Simulation summary

formula, space group, theory, result
monoclinic B1 Gd2 I5 Sc2, C2/m, r2SCAN+rVV10, avg. Bader vol. (Gd) 19.0 Å3; avg. Bader vol. (Sc) 12.9 Å3; avg. Bader vol. (B) 24.4 Å3; avg. Bader vol. (I) 44.3 Å3
SrYMgIn, P4mm, DFT-r2SCAN, avg. Bader vol. (Sr) 23.0 Å3; avg. Bader vol. (Y) 21.8 Å3; avg. Bader vol. (Mg) 33.9 Å3; avg. Bader vol. (In) 43.8 Å3
La2Zn3Ge, Pmm2, DFT-r2SCAN, avg. Bader vol. (La) 24.4 Å3; avg. Bader vol. (Zn) 21.8 Å3; avg. Bader vol. (Ge) 26.5 Å3
monoclinic Cl6 K2 Mn1 V1, P2₁/c, r2SCAN+U, avg. Bader vol. (K) 20.9 Å3; avg. Bader vol. (Mn) 11.3 Å3; avg. Bader vol. (V) 11.7 Å3; avg. Bader vol. (Cl) 29.9 Å3
tetragonal Br10 Ra4 Sr1, I4/m, r2SCAN+rVV10, avg. Bader vol. (Ra) 31.6 Å3; avg. Bader vol. (Sr) 20.5 Å3; avg. Bader vol. (Br) 40.5 Å3
rhombohedral Al11 Na1 O17, R3m, DFT-r2SCAN, avg. Bader vol. (Na) 11.0 Å3; avg. Bader vol. (Al) 3.3 Å3; avg. Bader vol. (O) 14.6 Å3
orthorhombic Ag1 La2 Ru1, Amm2, DFT-r2SCAN, avg. Bader vol. (La) 24.5 Å3; avg. Bader vol. (Ru) 27.5 Å3; avg. Bader vol. (Ag) 28.9 Å3
hexagonal Ga1 Ge11 Mn12 Y2, P6mm, DFT-r2SCAN, avg. Bader vol. (Y) 14.0 Å3; avg. Bader vol. (Mn) 12.0 Å3; avg. Bader vol. (Ga) 16.0 Å3; avg. Bader vol. (Ge) 17.6 Å3
LaCu2Ga3, P6/mmm, DFT-r2SCAN, avg. Bader vol. (La) 21.9 Å3; avg. Bader vol. (Cu) 14.7 Å3; avg. Bader vol. (Ga) 17.5 Å3
rhombohedral Ag1 Hf2 Zn16, R3m, DFT-r2SCAN, avg. Bader vol. (Hf) 16.8 Å3; avg. Bader vol. (Ag) 18.3 Å3; avg. Bader vol. (Zn) 14.2 Å3
TaNb4W3, Pmna, DFT-r2SCAN, avg. Bader vol. (Ta) 16.6 Å3; avg. Bader vol. (Nb) 15.5 Å3; avg. Bader vol. (W) 19.3 Å3
cubic C1 Ru3 Zr1, Pm3̄m, DFT-r2SCAN, avg. Bader vol. (Zr) 12.5 Å3; avg. Bader vol. (Ru) 15.9 Å3; avg. Bader vol. (C) 7.5 Å3
orthorhombic Cr1 Mo2 V5, Pbam, DFT-r2SCAN, avg. Bader vol. (V) 11.7 Å3; avg. Bader vol. (Mo) 18.6 Å3; avg. Bader vol. (Cr) 14.1 Å3
monoclinic C₃₀H₃₂Cl₂Cu₂N₆O₂S₂, C2/m, r2SCAN+rVV10, avg. Bader vol. (N) 13.0 Å3; avg. Bader vol. (H) 6.0 Å3; avg. Bader vol. (Cu) 14.4 Å3; avg. Bader vol. (C) 10.1 Å3; avg. Bader vol. (O) 17.1 Å3; avg. Bader vol. (S) 15.1 Å3
triclinic C₁₁H₁₇F₃N₂O₂, P1̄, r2SCAN+rVV10, avg. Bader vol. (C) 7.4 Å3; avg. Bader vol. (H) 6.0 Å3; avg. Bader vol. (O) 16.9 Å3; avg. Bader vol. (N) 12.1 Å3; avg. Bader vol. (F) 15.4 Å3
monoclinic C₂H₂BNF₄, P2₁, r2SCAN+rVV10, avg. Bader vol. (C) 7.6 Å3; avg. Bader vol. (H) 5.2 Å3; avg. Bader vol. (B) 1.1 Å3; avg. Bader vol. (N) 16.9 Å3; avg. Bader vol. (F) 15.4 Å3